{"formula": "orthorhombic Cu2CdGeS4", "xc": "r²SCAN", "ε∞ (r2SCAN)": 7.84}
{"formula": "Sb2S3", "sg": "#8", "expt.": "Sb2S3 (Pnma): smallest direct gap 1.72 eV (single crystal, direct, optical absorption); Sb2S3 (stibnite, Pnma): density 4.5 g/cm³ (specific gravity)", "xc": "HSE06+D3", "theoretical smallest direct gap [eV]": 0.75, "volumetric mass density [g/cc]": 4.43, "decomposition energy ΔEd (compound minus competing phases) [meV/atom]": 103}
{"formula": "KAg2SbS4", "sg": "#121", "xc": "HSE", "theoretical VBM–CBM gap [eV]": 1.27}
{"formula": "MnFe2Co", "sg": "#123", "xc": "r²SCAN", "electronic density of states at the Fermi level N(EF) [per eV per atom]": 0.42}
{"formula": "YbTe", "sg": "#216", "xc": "r2SCAN+rVV10", "magnetization M [μB per atom]": 0.00}
{"formula": "SnBrCl", "sg": "#62", "xc": "r²SCAN", "ε∞ (r2SCAN)": 5.17}
{"formula": "Mn2VF6", "sg": "#162", "xc": "GGA-PBE", "volumetric mass density [g/cc]": 3.95, "decomposition energy ΔEd (compound minus competing phases) [meV/atom]": 113, "cohesive energy [eV/atom]": 4.57}
{"formula": "ThMnNi4", "sg": "#189", "xc": "r²SCAN", "largest atom-resolved magnetic moment [μB]": 3.62, "magnetic polarization J [T]": 0.64, "absolute DOS spin polarization at EF [%]": 49, "energy change from FM to the most stable non-FM ordering [meV per magnetic atom]": 14}
{"formula": "MnNi2", "sg": "#139", "xc": "r2SCAN+rVV10", "volume per atom [A^3/atom]": 11.2}
{"formula": "Na2Mn2GaO4F", "sg": "R-3m", "xc": "r2SCAN+U", "largest atom-resolved magnetic moment [μB]": 3.90, "magnetic polarization J [T]": 0.00, "energy change from FM to the most stable non-FM ordering [meV per magnetic atom]": -195.8}
{"formula": "Li2MnN2", "sg": "#82", "xc": "r2SCAN+rVV10", "volumetric mass density [g/cc]": 3.01, "decomposition energy ΔEd (compound minus competing phases) [meV/atom]": 143, "cohesive energy [eV/atom]": 3.80}
{"formula": "ThZr2O6", "sg": "#15", "xc": "HSE", "theoretical VBM–CBM gap [eV]": 5.32}
{"formula": "Ag2NiBr6", "sg": "#148", "case": "no spin", "xc": "r2SCAN+rVV10", "heat of formation [eV/atom]": -0.36}
{"formula": "ThIrBr", "sg": "P4/nmm", "xc": "r2SCAN+rVV10", "volumetric mass density [g/cc]": 11.19, "cohesive energy [eV/atom]": 6.42, "electronic density of states at the Fermi level N(EF) [per eV per atom]": 0.449}
{"formula": "Mn9Be5Si13", "sg": "#107", "xc": "r²SCAN", "remark": "the magnetic order is undecided", "magnetization M [μB per atom]": 0.03}
{"formula": "YAlCO", "sg": "#186", "xc": "r²SCAN", "volumetric mass density [g/cc]": 4.46, "decomposition energy ΔEd (compound minus competing phases) [meV/atom]": 23, "cohesive energy [eV/atom]": 6.38}
{"formula": "Cs2LiCu3F12", "sg": "#166", "xc": "r²SCAN", "magnetization M [μB per atom]": 0.00}
{"formula": "pyrite-type CdS2", "xc": "GGA-PBE", "volumetric mass density [g/cc]": 4.47, "decomposition energy ΔEd (compound minus competing phases) [meV/atom]": 99, "cohesive energy [eV/atom]": 2.63}
{"formula": "YRhGe3", "sg": "#107", "xc": "r²SCAN", "volumetric mass density [g/cc]": 7.21, "cohesive energy [eV/atom]": 4.89, "electronic density of states at the Fermi level N(EF) [per eV per atom]": 0.277}
{"formula": "Cd4ZnFe2O7", "sg": "#12", "xc": "r2SCAN+U", "volume per atom [A^3/atom]": 11.8}
{"formula": "La2SmNb3O12", "sg": "#141", "xc": "a learned potential, quasi-harmonic to first order, on a structure that the potential relaxed and DFT didn't", "thermal expansion coefficient along the c axis at 300 K from a machine-learned potential [10⁻⁶/K]": 8.8}
{"formula": "CsHAs2O6", "sg": "#82", "xc": "r²SCAN", "theoretical VBM–CBM gap [eV]": 4.35}
{"formula": "Hf2ZrO6", "sg": "#164", "xc": "r²SCAN", "volume per atom [A^3/atom]": 10.8}
{"formula": "Tl2HgTe2", "sg": "P21/c", "xc": "r2SCAN+rVV10", "heat of formation [eV/atom]": -0.24}